Computed values

Within rev-vdW-DF2, the reaction H2O2* → 2 OH* on Rh(111) precovered with 1.3 hfac per nm² (1.57 nm² cell, hfac: hexafluoroacetylacetonate) (remark: this method missed its lab check on clean surfaces' barriers; the saddle is mainly another motion than the bond's breaking; the clean surface's value is doubtful; the clean surface's cell may differ in width) is found to have a transition-state energy relative to that on the clean surface, both referenced to the gas phase of -0.41 eV.
the reaction MoO2(acac)2* + O* → MoO2(CH3C(O)CC(CH3)O)(acac)* + OH* on Mo(110) precovered with 9.1 O per nm² (1.75 nm² cell, acac: acetylacetonate) was studied in RPBE//rev-vdW-DF2 (remark: the clean surface's cell may differ in width), where its transition-state energy relative to that on the clean surface, both referenced to the gas phase equals 2.51 eV.
Within rev-vdW-DF2, the reaction Sc(Me-amd)3* → Sc(CH3NC(CH3)NCH2)(Me-amd)2* + H* on Al/Sc-terminated Al3Sc(111) precovered with 15.3 Al per nm² (2.03 nm² cell, Me-amd: N,N'-dimethylacetamidinate) (remark: this method missed its lab check on clean surfaces' barriers; the surface itself rearranges; the layer rearranges into a higher form than its reference, and a lower one may exist; it binds differently on the clean surface) is found to have a transition-state energy relative to that on the clean surface, both referenced to the gas phase of 0.20 eV.
the reaction Ru(EtCp)(dmpd)* → Ru(EtCp)* + dmpd* on Ru(0001) precovered with 7.5 CO per nm² (1.59 nm² cell, dmpd: 2,4-dimethylpentadienyl) was studied in RPBE//rev-vdW-DF2 (remark: the barrier may be too high, as the path starts above the reactants' lowest state; DFT didn't follow the whole path; the clean surface's value is doubtful), where its transition-state energy relative to that on the clean surface, both referenced to the gas phase equals 2.56 eV.
Within optB88-vdW//rev-vdW-DF2, hydrogen loss from adsorbed CH3CH2OH (CH3CH2OH* → CH3CHOH* + H*) on the Ir(111) slab carrying 1.9 preadsorbed C5H4Me groups per nm² (simulation cell of 1.61 nm² in the surface plane) (remark: the same calculation in rev-vdW-DF2 missed its lab check on clean surfaces' barriers; it binds differently on the clean surface; the clean surface's cell may differ in width) is found to have a transition-state energy relative to that on the clean surface, both referenced to the gas phase of 0.08 eV.
Within rev-vdW-DF2, the reaction Ni(CH2CHCH2)(Cp)* → Ni(CH2CHCH2)* + (Cp)* on Si-terminated NiSi2(111) precovered with 2.6 N(CH3)2 per nm² (1.15 nm² cell) (remark: this method missed its lab check on clean surfaces' barriers; the clean surface's value is doubtful; it binds differently on the clean surface) is found to have a transition-state energy relative to that on the clean surface, both referenced to the gas phase of 0.55 eV.
the reaction MoBr4* + H* → MoBr3* + HBr* on Si-terminated Mo3Si(110) precovered with 14.8 H per nm² (1.35 nm² cell) was studied in rev-vdW-DF2 (remark: this method missed its lab check on clean surfaces' barriers; the barrier may be too high, as the path starts above the reactants' lowest state; the layer rearranges into a higher form than its reference, and a lower one may exist; the clean surface's value is doubtful), where its transition-state energy relative to that on the clean surface, both referenced to the gas phase equals 1.27 eV.
the elementary step N(CH3)2* → CH3NCH2* + H* on the Al termination of Al3Ta(110) at 8.6 nm⁻² O precoverage (simulation cell of 1.4 nm² in the surface plane) was studied in RPBE//rev-vdW-DF2 (remark: the layer has a lower arrangement that the search missed; the surface itself rearranges; counts from the reactant's rearranged layer; the search may have missed a lower arrangement of the layer), where its transition-state energy relative to that on the clean surface, both referenced to the gas phase equals -0.21 eV.
the reaction Si2H6* + Cl* → SiH3SiH2* + HCl* on Si-terminated IrSi(011) (axes b < a < c) precovered with 8.9 Cl per nm² (1.57 nm² cell) was studied in RPBE//rev-vdW-DF2 (remark: it binds differently on the clean surface), where its transition-state energy relative to that on the clean surface, both referenced to the gas phase equals 2.31 eV.
the reaction SiHCl3* → SiCl3* + H* on Si-terminated PtSi(011) (axes b < a < c) precovered with 6.3 Cl per nm² (1.58 nm² cell) was studied in optB88-vdW//rev-vdW-DF2 (remark: the same calculation in rev-vdW-DF2 missed its lab check on clean surfaces' barriers; the surface itself rearranges; the clean surface was searched harder than the layer), where its transition-state energy relative to that on the clean surface, both referenced to the gas phase equals 1.11 eV.
the reaction Cu(P(CH3)3)(Cp)* → Cu(Cp)* + P(CH3)3* on Al-terminated θ-CuAl2(001) precovered with 6.6 CH3 per nm² (1.83 nm² cell) was studied in r2SCAN+rVV10//rev-vdW-DF2 (remark: the same calculation in rev-vdW-DF2 missed its lab check on clean surfaces' barriers; the surface itself rearranges; the layer rearranges into a higher form than its reference, and a lower one may exist; it binds differently on the clean surface), where its transition-state energy relative to that on the clean surface, both referenced to the gas phase equals 1.71 eV.
the decomposition of SiH3Cl* to SiH2Cl* + H* over silicon-terminated tetragonal MoSi2(112) with preadsorbed iodine (5.6 atoms/nm²) (simulation cell of 1.24 nm² in the surface plane) was studied in rev-vdW-DF2 (remark: this method missed its lab check on clean surfaces' barriers; the surface itself rearranges; the layer rearranges into a higher form than its reference, and a lower one may exist; the search may have missed a lower arrangement of the layer; it binds differently on the clean surface), where its transition-state energy relative to that on the clean surface, both referenced to the gas phase equals 1.01 eV.
Within optB88-vdW//rev-vdW-DF2, chlorine transfer to the surface (SiCl4* → SiCl3* + Cl*) on Si-terminated CoSi2(111) with an initial Si adatom density of 16.1 nm⁻² (simulation cell of 1.12 nm² in the surface plane) (remark: the same calculation in rev-vdW-DF2 missed its lab check on clean surfaces' barriers; it binds differently on the clean surface) is found to have a transition-state energy relative to that on the clean surface, both referenced to the gas phase of -0.34 eV.
Within RPBE//rev-vdW-DF2, the reaction Ti(N(CH3)2)2Cl2* → Ti(N(CH3)2)2Cl* + Cl* on Si-terminated C54-TiSi2(111) precovered with 3.7 N(CH3)2 per nm² (simulation cell of 1.36 nm² in the surface plane) (remark: the saddle has no imaginary mode on a rigid slab; the surface itself rearranges; the layer rearranges into a higher form than its reference, and a lower one may exist; it binds differently on the clean surface) is found to have a transition-state energy relative to that on the clean surface, both referenced to the gas phase of 3.13 eV.
Within r2SCAN+rVV10//rev-vdW-DF2, Si3H8* dissociation to SiH3SiH2SiH2* and H* on the Ni/Si-terminated NiSi(111) surface at a preadsorbed Cl coverage of 6.9 nm⁻² (simulation cell of 1.16 nm² in the surface plane) (remark: the same calculation in rev-vdW-DF2 missed its lab check on clean surfaces' barriers; it binds differently on the clean surface) is found to have a transition-state energy relative to that on the clean surface, both referenced to the gas phase of 0.48 eV.
the reaction SiCl4* → SiCl3* + Cl* on Co/Si-terminated CoSi(100) precovered with 2.6 acac per nm² (1.56 nm² cell, acac: acetylacetonate) was studied in RPBE//rev-vdW-DF2 (remark: it binds differently on the clean surface; the clean surface's cell may differ in width), where its transition-state energy relative to that on the clean surface, both referenced to the gas phase equals 1.19 eV.
Within rev-vdW-DF2, the reaction SiCl* → Cl* + Si* on Si-terminated tetragonal WSi2(112) precovered with 12.1 O per nm² (1.24 nm² cell) (remark: this method missed its lab check on clean surfaces' barriers; the barrier may be far too high, as the path may not begin at the reactant's lowest pose; the saddle has no imaginary mode on a rigid slab; the surface itself rearranges; the layer rearranges into a higher form than its reference, and a lower one may exist; may include a further rebuilding of the surface) is found to have a transition-state energy relative to that on the clean surface, both referenced to the gas phase of 0.74 eV.